According to DFT (r2SCAN), SrMnRhO₆ (space group P312, #149) has an average phonon frequency of the Sr atoms of 120 1/cm, an average phonon frequency of the Mn atoms of 304 1/cm, an average phonon frequency of the Rh atoms of 261 1/cm and an average phonon frequency of the O atoms of 434 1/cm. At the DFT (r2SCAN) level, Ba₂EuNbO₆ (space group C2/c, #15) shows an average phonon frequency of the Ba atoms of 92 1/cm, an average phonon frequency of the Eu atoms of 147 1/cm, an average phonon frequency of the Nb atoms of 244 1/cm and an average phonon frequency of the O atoms of 342 1/cm. At the DFT (r2SCAN) level, CaBi₂PdO₆ (space group R3, #146) shows an average phonon frequency of the Ca atoms of 257 1/cm, an average phonon frequency of the Bi atoms of 93 1/cm, an average phonon frequency of the Pd atoms of 261 1/cm and an average phonon frequency of the O atoms of 377 1/cm. At the r2SCAN+rVV10 level, Sr₄Bi₂O (space group I4mm, #107) shows an average phonon frequency of the Sr atoms of 108 1/cm, an average phonon frequency of the Bi atoms of 70 1/cm and an average phonon frequency of the O atoms of 274 1/cm. According to r2SCAN+U, 1:2 ordered perovskite Ba₃CoTa₂O₉ has an average phonon frequency of the Ba atoms of 110 1/cm, an average phonon frequency of the Co atoms of 195 1/cm, an average phonon frequency of the Ta atoms of 183 1/cm and an average phonon frequency of the O atoms of 401 1/cm. At the r2SCAN+U+rVV10 level, VOCl (space group Pmmn, #59) shows an average phonon frequency of the V atoms of 278 1/cm, an average phonon frequency of the O atoms of 460 1/cm and an average phonon frequency of the Cl atoms of 193 1/cm. At the DFT (r2SCAN) level, MgCd3O4 (space group Pmmm) shows an average phonon frequency of the Mg atoms of 248 1/cm, an average phonon frequency of the Cd atoms of 137 1/cm and an average phonon frequency of the O atoms of 341 1/cm. According to DFT (r2SCAN), AgZnF₃ (space group R3̄, #148) has an average phonon frequency of the Ag atoms of 78 1/cm, an average phonon frequency of the Zn atoms of 188 1/cm and an average phonon frequency of the F atoms of 260 1/cm.